Calculated properties

IrSi2 [Pnnm] by MACE-MPA-0 (machine-learned potential) → volume 16.0 A^3/atom
Ti2Zn2InGa [P-6m2] by PET-OMAD-S (machine-learned potential) → K0 108 GPa
MgS2 [Pnnm], using the MgSe2 cell parameters by GLLB-SC → calculated Eg (direct) 3.429 eV
RuPtGa2 [P4/mmm] by PBEsol → K0 215 GPa
Ti2MoAlN2 [Imm2], at 12 GPa by r2SCAN → maximum first-shell Ti–neighbour separation r_max 2.054 Å, volume change -5.566 %
CaSiP2O8 [C2/m] by r²SCAN+D3(BJ)-ATM → volume 10.9 A^3/atom
CdSn2I6 [C2/m], +1% strain along [100], no Poisson relaxation by HSE06 → calculated Eg (direct) 2.598 eV
SrPdAlSi2 [I-4m2] by PBEsol → product of resistivity and electron mean free path in the ab plane 18.36 10⁻¹⁶ Ω m², c-axis resistivity scaling figure of merit (ρ0λ) 26.09 10⁻¹⁶ Ω m², ν_VRH 0.251, longitudinal wave speed cL in a polycrystal 5.846 km s⁻¹, vt (polycrystal) 3.370 km s⁻¹, elastic-constant Debye temperature TD 423.5 K
YLaAl2O6 [R-3] by r2SCAN → effective mass of electrons 0.58 m0
spinel MgV2O4 [Fd-3m], +2% biaxial strain in the (001) plane by PBEsol (remark: not the ground state) → lowest q = 0 optical phonon frequency ν_opt (minus sign if imaginary) -132.5 cm-1
Os2O5 [C2/m] by PBEsol → lowest q = 0 optical phonon frequency ν_opt (minus sign if imaginary) 135.2 cm-1
Sc3Ni6ZnIn2 [Immm] by PBEsol → vt (polycrystal) 2.666 km s⁻¹, elastic-constant Debye temperature TD 366.8 K